Simulation summary

1. Au (Fm-3m, cubic), C$_\text{i}$ migration, rate-limiting transition state for 3D diffusion, C adjacent to 3 Au: r²SCAN d$_{min}$(C-Au) 2.03 Å, distance between the C atom and the closest Au site of the perfect lattice 1.73 Å, jump length of C 1.78 Å